DFT results

(101) face of alpha-cristobalite SiO2 carrying 4.9 hydroxyls per square nanometre as single silanols, surface O atom (bonded to Si, and to Hf of the adsorbate; 0.1 Å above the adsorbate-free surface's top heavy atom) beside the adsorbed product of the step O-Hf(MeCp)2(OMe)* → O-HfH(MeCp)2* + H2C=O (earlier: Hf(MeCp)2Me(OMe) binds at O-H and loses Me as CH4), surface concentration Γ = 0.61 nm⁻² | PBEsol ΔSCF on r2SCAN+rVV10 geometries (remark: its lab check passed, but had no case like this; the product may have lower forms) | O 1s binding energy (referenced to the vacuum level of the adsorbate-free surface, calibrated to one measured line) 536.63 eV | O 1s binding energy shift relative to the substrate peak -1.31 eV